Simulation summary

Q: What does PBEsol give for CaO<sub>5</sub>Ti<sub>2</sub> (C2)?
A: The V/N is 11.7 Å3/atom.

Task: estimate the r2SCAN result for Cd<sub>3</sub>Hg<sub>2</sub>MgTe<sub>6</sub> (P3m1) (+2.4% uniaxial strain along [1-100]).
Answer: V/N 35.4 Å3/atom